Calculated properties

In3GaSe3S in P3m1, +0.75% biaxial strain in the (0001) plane; PBE+D3(BJ); m_h* (harmonic average over directions): 0.129 m_0; strain energy E_s: 0.795 meV/atom; mean in-plane normal stress in the tension-positive convention: 0.639 GPa
Pb2ZrTiO6 in P4/mmm; revPBE (remark: doubtful); m_h* (harmonic average over directions): 1.701 m_0
InGaSSe in Cm; PBE+D3(BJ); m_h* (harmonic average over directions): 0.326 m_0
Ba2LaTaO6 in R-3, -1.5% uniaxial strain along [0001]; DFT (PBE) (remark: doubtful); m_h* (harmonic average over directions): 3.040 m_0
Sb2Te3 in Pnma, +1% biaxial strain in the (100) plane; DFT (LDA) (remark: doubtful); m_h* (harmonic average over directions): 0.236 m_0 [observed: unstrained Sb2Te3 (trigonal, R-3m): hole mass 0.34 m_e (density-of-states)]
strontium hafnium tin oxide Sr₂HfSnO₆ in P4/m, +1.6% uniaxial strain along [100]; DFT (PBEsol); m_h* (harmonic average over directions): 1.145 m_0
scandium aluminum nitride ScAlN₂ in R3m, +1.5% biaxial strain in the (10-10) plane; DFT (PBEsol) (remark: doubtful); m_h* (harmonic average over directions): 2.125 m_0
Mn2ZrSnO6 in R3; DFT (LDA) (remark: doubtful); m_h* (harmonic average over directions): 7.069 m_0
cadmium mercury tin sulfide CdHgSnS₄ in I4̄; GLLB-SC; m_h* (harmonic average over directions): 0.409 m_0
GeSb₂SeTe₃, ultrathin sheet, -1.2% biaxial strain in its plane; RPBE; m_h* (harmonic average over directions): 0.256 m_0
orthorhombic ZnSiN2 in Pna21, +3% uniaxial strain along [010]; PBE+D3(BJ); m_h* (harmonic average over directions): 1.125 m_0; strain energy E_s: 7.644 meV/atom; uniaxial stress (+ tensile, − compressive): 7.757 GPa
WSSe in P3m1, +1.6% biaxial strain in the (0001) plane; GFN1-xTB (tight binding); m_h* (harmonic average over directions): 0.713 m_0; strain energy E_s: 6.133 meV/atom; mean in-plane normal stress in the tension-positive convention: 3.356 GPa
AuAlTi2O6 in Pmm2; LAK (remark: doubtful); m_h* (harmonic average over directions): 7.274 m_0
rhombohedral bismuth iron oxide, +1.5% biaxial strain in the (0001) plane, other dimensions held; DFT (PBE) (remark: doubtful: the k-points may have missed a band edge, or a crossing of bands); m_h* (harmonic average over directions): 3.528 m_0
Mg2ScTaO6 in Pmm2; DFT (PBE) (remark: doubtful); m_h* (harmonic average over directions): 2.591 m_0
kutnohorite CaMnC₂O₆; DFT (r2SCAN) (remark: doubtful); m_h* (harmonic average over directions): 3.928 m_0